DFT (PBE) run on rutile VO2 (P4_2/mnm, #136) finished: mean density of states in a window of roughly ±0.2 eV centred on EF = 0.462 states/eV per atom, spin polarization near EF = 97.62 %, highest spin moment of any atom = 1.177 μ_B
DFT-LDA run on VHfO4 (P-4m2, #115) finished: mean density of states in a window of roughly ±0.2 eV centred on EF = 0.314 states/eV per atom, spin polarization near EF = 96.97 %, highest spin moment of any atom = 0.817 μ_B
DFT (PBEsol) run on GeInSbSe4 (I-4m2, #119), using the GeBiSbSe4 cell parameters (remark: doubtful) finished: mean density of states in a window of roughly ±0.2 eV centred on EF = 0.243 states/eV per atom
optB88-vdW run on NbO2 (Fm-3m, #225), under 6 GPa finished: mean density of states in a window of roughly ±0.2 eV centred on EF = 1.171 states/eV per atom, mean Fermi velocity ⟨vF⟩ = 1.851 10⁵ m/s
WC run on TiSi (Cmmm, #65), -1.2% uniaxial strain parallel to [001] finished: mean density of states in a window of roughly ±0.2 eV centred on EF = 0.569 states/eV per atom, mean Fermi velocity ⟨vF⟩ = 4.588 10⁵ m/s
r2SCAN meta-GGA run on V3Sn (P63/mmc), on the lattice of Mn3Sn finished: mean density of states in a window of roughly ±0.2 eV centred on EF = 1.106 states/eV per atom
DFT (PBE) run on LaScAlN3 (I4mm), on the lattice of YScAlN3 (remark: doubtful) finished: mean density of states in a window of roughly ±0.2 eV centred on EF = 0.047 states/eV per atom
DFT-LDA run on W4ZrHf (F-43m, #216), biaxially strained by +4.5% in the (001) plane finished: mean density of states in a window of roughly ±0.2 eV centred on EF = 0.497 states/eV per atom
DFT (PBEsol) run on Ga2FeS4 (P-42m, #111) (remark: not the ground state) finished: mean density of states in a window of roughly ±0.2 eV centred on EF = 0.279 states/eV per atom, spin polarization near EF = -99.98 %, highest spin moment of any atom = 3.006 μ_B
PBE+D3 run on Zn2La (P6/mmm, #191), +2.25% [1-100]/[0001] shear strain finished: mean density of states in a window of roughly ±0.2 eV centred on EF = 0.841 states/eV per atom, mean Fermi velocity ⟨vF⟩ = 3.976 10⁵ m/s, energy relative to the unstrained structure = 0.667 meV per atom, shear stress = 0.448 GPa
DFT (PBEsol) run on Zn2NiLa (Cmmm, #65), +3.6% uniaxial strain parallel to [010] finished: mean density of states in a window of roughly ±0.2 eV centred on EF = 0.613 states/eV per atom, uniaxial stress (+ tensile, − compressive) = 2.461 GPa
r2SCAN meta-GGA run on 1T-PtSe2 (P-3m1), -1.5% biaxial strain in the (0001) plane finished: mean density of states in a window of roughly ±0.2 eV centred on EF = 0.188 states/eV per atom, mean Fermi velocity ⟨vF⟩ = 4.449 10⁵ m/s